Computed values

compound  symmetry  system  functional  remark  substitution energy E_sub [eV]
SnGa5Ba5  P-6m2, no. 187  mercury incorporated on the gallium sublattice (3-fold site), 1 out of 20  HSE06  doubtful: it includes the strain energy of another functional's geometry  0.06
HfPdCuGa  F-43m  Mo substituting for Hf, 1 in 8  r2SCAN  -  2.27
tantalum tetratelluride  C2/c, no. 15  rhodium incorporated on the tantalum sublattice, 1 out of 6  WC  doubtful: it includes the strain energy of another functional's geometry  1.91
Cu4AgLa2Ge3  P-4m2, no. 115  gallium incorporated on the germanium sublattice (4-fold site), 1 out of 12  HSE06  -  0.08